Simulation summary

[MACE-MPA-0 (machine-learned potential)] (101̄0)-oriented zinc(II) oxide surface, film thickness 8.5 Å: surface energy γ = 0.9 J/m^2
[PET-OMat-S (machine-learned potential)] CdSnPAs in R3m: lowest zone-centre optic mode frequency (negative when imaginary) = 33.21 1/cm
[PET-OMat-S (machine-learned potential)] Ga₆Al₂In₄As₃Sb₉ in Cm: mean atomic volume = 30 Å3/atom
[PBE] Al2PAs in P3m1, Se substituting for P, under +1.2% of biaxial strain in the (0001) plane, 1 in 9: theoretical largest gap near EF = 1.588 eV, theoretical energy separation between the highest filled and lowest empty states = 0.000 eV
[MACE-MPA-0 (machine-learned potential)] BiCu in P6₃/mmc, neutral Bi vacancy defect (Vac(Bi)), 32-atom supercell, Bi-rich conditions: defect formation enthalpy ΔHf = 1.2 eV
[PBE] SnGeSi4 in P3m1, (11-20) surface, 6.1 Å film, hydrogen-capped: excess energy per unit surface area vs. the bulk and free H₂ molecules = 0.127 J/m^2
[r2SCAN] yttrium orthoaluminate in Imma: theoretical largest gap near EF = 5.013 eV, theoretical energy separation between the highest filled and lowest empty states = 5.013 eV
[WC] Hf3TiN4 in I4/mmm, P substituting for N (next to 4 Hf and 2 Ti), 1 in 16: density of states N(E) averaged over approximately EF ± 0.4 eV = 0.370 states/eV per atom
[rev-vdW-DF2] Hf₂ZrSSe₅ in Cm: enthalpy of formation = -1.4 eV per atom
[PET-OMAD-S (machine-learned potential)] W₃Mo₅N₈ in Cm, neutral N vacancy defect (Vac(N)) (site 5 of 6), relative to the pure elements, supercell of 32 atoms: defect formation enthalpy ΔHf = 2.2 eV
[PBE] tungstic oxide in P2₁/c, N replacing O (N(O)) (site 3 of 3), dopant: N, 4.17%: theoretical largest gap near EF = 0.349 eV, theoretical energy separation between the highest filled and lowest empty states = 0.215 eV; vs experiment: undoped WO3 (monoclinic, P21/c): band gap 2.8 eV
[PET-OMAD-S (machine-learned potential)] (112̄0)-oriented PbSnSe₂ surface in R3̄m, film thickness 8.7 Å: surface energy γ = 0.3 J/m^2
[PBE+D3(BJ)] Pt₄SeS₇ in P3m1: enthalpy of formation = -0.5 eV per atom
[r2SCAN] HfZr2N3 in I4/mmm, (001) surface, 13.7 Å film (remark: doubtful: it includes the strain energy of another functional's geometry): surface energy γ = 1.7 J/m^2
[TPSS] TaMo₂CrN₄ in P6̄m2, neutral Ta vacancy defect (Vac(Ta)), relative to the pure elements, supercell of 32 atoms (remark: doubtful: it includes the strain energy of another functional's geometry): defect formation enthalpy ΔHf = 3.0 eV
[MACE-MPA-0 (machine-learned potential)] ScBi₂AlO₆ in R3: enthalpy of formation = -2.4 eV per atom
[PBE+D3] InGa₂AlO₆ in R3, Zn replacing In (Zn(In)), site fraction 1/4 (remark: doubtful: a missing or small moment may come from starting with too little spin, or none): total spin magnetic moment of the cell = 0.000 μ_B, highest spin moment of any atom = 0.000 μ_B
[LDA] (010)-oriented TaNb₂CN₂ surface in Immm, film thickness 6.6 Å: vacuum work function = 3.6 eV
[HSE06@PBE] (110)-oriented chalcopyrite MgSnP₂ surface, film thickness 8.4 Å: ionization potential (IP) = 5.9 eV
[MACE-MPA-0 (machine-learned potential)] ZnSiN2 in R3m, (11-20) surface, 6.2 Å film: surface energy γ = 1.0 J/m^2
[PET-OMAD-S (machine-learned potential)] wurtzite BP in P63mc, (10-10) surface, 5.5 Å film: surface energy γ = 1.7 J/m^2
[PW91] wurtzite AlN in P63mc: theoretical bandgap = 4.2 eV; vs experiment: band gap 6.2 eV (2H, 300 K)
[LDA] Cs₄BaNa₇ in P3̄m1: mass per unit volume = 2.260 g/cc, mean nearest-neighbor separation = 3.917 angstrom, lattice parameter a = 7.646 angstrom, lattice parameter c = 12.04 angstrom, mean bond length at the Ba site for 6-fold coordination = 3.852 angstrom, mean bond length at the Na site for 6-fold coordination = 3.785 angstrom
[r2SCAN] CSi₂ in P3m1: density of states N(E) averaged over approximately EF ± 0.4 eV = 0.196 states/eV per atom
[MACE-MPA-0 (machine-learned potential)] Ti2CO in R-3m, (11-20) surface, 6.0 Å film: surface energy γ = 2.7 J/m^2
[LDA] ferrous sulfide in P4/nmm, freestanding sheet, thickness of 2 layers (remark: doubtful): density of states N(E) averaged over approximately EF ± 0.2 eV = 0.526 states/eV per atom
[PBE] (100)-oriented LaNiBN surface in P4/nmm, film thickness 5.6 Å (remark: doubtful: it includes the strain energy of another functional's geometry): surface energy γ = 1.5 J/m^2
[PBE] Li₂BrCl in P4/mmm: theoretical bandgap = 5.5 eV
[PBE] Pb₂SeSO₆, freestanding sheet: me* = 0.98 m_0
[LDA] Bi₄S₃Se₃, freestanding sheet: electron affinity = 4.7 eV
[PBEsol] InGaAl₂O₆ in Cm: mean atomic volume = 11 Å3/atom
[PBE] TaMoO₄ in Pm: density of states N(E) averaged over approximately EF ± 0.2 eV = 0.310 states/eV per atom